First-principles data

At the r2SCAN meta-GGA level, CsZrBS4 (P2_1/m) shows a computed band gap of 1.49 eV.
At the r2SCAN+U level, CuFe2(AsO4)2(OH)2 (P-1) shows a mean Bader basin volume (Cu) of 9.5 Å³, a mean Bader basin volume (Fe) of 7.7 Å³, a mean Bader basin volume (H) of 1.7 Å³, a mean Bader basin volume (As) of 7.7 Å³ and a mean Bader basin volume (O) of 14.3 Å³.